DFT results

With B3LYP-D4/C-PCM, we obtain for TS2 (GaF2(H2O)-NHGa(OH)2(H2O) + H3PO4, Ga–N cleavage, GaN cluster model, aq.) (3 further explicit waters, etchant at 1 mol/L, a path on which the metal first binds the new group; at this point: Ga-N breaks and 2 H transfers) a Ga(central)–N(leaving) bond length of 2.863 angstrom and an imaginary frequency (absolute value) of 193 cm⁻¹.
Calculations on the transition state of the first step in aqueous-phase Ga-N cleavage of the GaN model compound GaCl2(H2O)-NHGa(OH)2(H2O) by HF plus H3O⁺ (3 further explicit waters, etchant at 1 mol/L, its parts already together, a path on which the metal first binds the new group; at this point: Ga-F forms) with B3LYP-D4/C-PCM yield a Ga(central)–N(leaving) bond length of 1.957 angstrom, an imaginary frequency (absolute value) of 107 cm⁻¹, a Ga···F distance for the bond being formed of 2.569 angstrom and a ∠(forming bond, bond to LG) of 78 deg.
Calculations on the 1st TS for Ga-N cleavage with HF2⁻(aq) as the etching species and the GaCl2(H2O)-NHGa(OH)2(H2O) cluster standing in for GaN (3 further explicit waters, etchant at 1 mol/L, a path on which the metal first binds the new group; at this point: Ga-F forms) with B3LYP-D4/C-PCM yield a Ga(central)–N(leaving) bond length of 1.960 angstrom, an imaginary frequency (absolute value) of 75 cm⁻¹, a Ga···F distance for the bond being formed of 2.670 angstrom and a ∠(forming bond, bond to LG) of 72 deg.